First-principles data

r²SCAN+U predicts that SrCu3Rh4O12 (Im-3) has an interband imaginary permittivity ε″ at 0.5 eV of 25, an interband imaginary permittivity ε″ at 0.75 eV of 11, an interband imaginary permittivity ε″ at 1 eV of 5.4, an interband imaginary permittivity ε″ at 1.25 eV of 2.6, an interband imaginary permittivity ε″ at 1.5 eV of 2.1 and an interband imaginary permittivity ε″ at 2 eV of 6.9.
r²SCAN gives Fe2ScSi2 (I4/mmm, No. 139) an interband imaginary permittivity ε″ at 0.5 eV of 47, an interband imaginary permittivity ε″ at 0.75 eV of 33, an interband imaginary permittivity ε″ at 1 eV of 29, an interband imaginary permittivity ε″ at 1.25 eV of 24, an interband imaginary permittivity ε″ at 1.5 eV of 20 and an interband imaginary permittivity ε″ at 2 eV of 16.
r²SCAN gives AlPd2Ba (Pmmn, No. 59) an interband imaginary permittivity ε″ at 0.5 eV of 38, an interband imaginary permittivity ε″ at 0.75 eV of 26, an interband imaginary permittivity ε″ at 1 eV of 26, an interband imaginary permittivity ε″ at 1.25 eV of 23, an interband imaginary permittivity ε″ at 1.5 eV of 24 and an interband imaginary permittivity ε″ at 2 eV of 10.
r²SCAN predicts that SrNiPdGe2 (I-4m2) has an interband imaginary permittivity ε″ at 0.5 eV of 48, an interband imaginary permittivity ε″ at 0.75 eV of 22, an interband imaginary permittivity ε″ at 1 eV of 12, an interband imaginary permittivity ε″ at 1.25 eV of 10, an interband imaginary permittivity ε″ at 1.5 eV of 9.5 and an interband imaginary permittivity ε″ at 2 eV of 7.8.
r²SCAN gives Zn5Ir2 (C2/c, No. 15) an interband imaginary permittivity ε″ at 3 eV of 11 and an interband imaginary permittivity ε″ at 5 eV of 11.
r²SCAN predicts that CuPt3Y2 (P6_3/mmc, No. 194) has an interband imaginary permittivity ε″ at 3 eV of 13 and an interband imaginary permittivity ε″ at 5 eV of 6.8.
r²SCAN predicts that Pd5AuAs2 (Immm) has an interband imaginary permittivity ε″ at 0.5 eV of 89, an interband imaginary permittivity ε″ at 0.75 eV of 68, an interband imaginary permittivity ε″ at 1 eV of 42, an interband imaginary permittivity ε″ at 1.25 eV of 27, an interband imaginary permittivity ε″ at 1.5 eV of 22 and an interband imaginary permittivity ε″ at 2 eV of 15.
r²SCAN predicts that Sn5IrBa (P4/mmm, No. 123) has an interband imaginary permittivity ε″ at 3 eV of 17 and an interband imaginary permittivity ε″ at 5 eV of 6.0.